glassy InGaZnO4, O atom (bonded to 1 In, 2 Ga and 1 Zn; to 2 Ga and 1 Zn without the defect; 2.32 Å from the defect) at interstitial H (charge -1; as a hydroxyl; nearest metals Zn at 2.3 Å, Zn at 2.5 Å, Ga at 2.6 Å, Zn at 2.6 Å and Ga at 2.7 Å) by LAK on r2SCAN geometries (remark: such values missed their lab check; a learned potential made the glass; metals trap two of the electrons, and in HSE06 such forms are almost never as stable as charge +1) -> ¹⁷O QCC (C_Q) 2.84 MHz